DFT results

| compound | space group | case | functional | remark | highest phonon wavenumber at q = 0 (without LO–TO splitting) [cm^-1] |
|---|---|---|---|---|---|
| PdIrGe2 | Pmc21 | - | DFT-PBEsol | without LO-TO splitting | 263 |
| Li4HgP2 | R-3m | - | PBEsol+D3(BJ) | without LO-TO splitting | 457 |
| AgCuCdGeSe4 | I-4 | - | PET-OMat-S (machine-learned potential) | without LO-TO splitting | 245 |
| Zr2Co | I4/mcm | - | DFT-HSE06 | without LO-TO splitting | 212 |
| ordered Ga0.4Al0.6P0.6Sb0.4 | Imm2 | - | PET-OMAD-S (machine-learned potential) | without LO-TO splitting | 419 |
| ordered In0.6Ga0.2Al0.2N | R3m | (10-10) biaxial strain, ε = +1.5% | DFT-PBEsol | without LO-TO splitting | 735 |
| NaZnSeH | R-3m | +1.5% (11-20) biaxial strain, out-of-plane dimension fixed | DFT-PBEsol | without LO-TO splitting | 1612 |
| Y2Co2Cu | Immm | on the lattice of Y2Ir2Cu | DFT-PBEsol | without LO-TO splitting | 193 |